Simulation summary

## bare TiN(100), MoCl5 adsorbed on a full inhibitor layer of imidazole (bound by imidazole → C3H3N2* + ½ H2; 3.9 per nm²), less one molecule per cell,, 1.78 nm² cell
r2SCAN+rVV10 results
remark: the inhibitors move aside, over an unknown barrier
minimum interatomic distance between Cl of the adsorbed molecule and Ti of the substrate surface: 2.38 Å
precursor Mo height relative to the top of the undisturbed layer (highest heavy atom): -2.1 Å
sum of the Bader net atomic charges over the adsorbed molecule: -1.18 e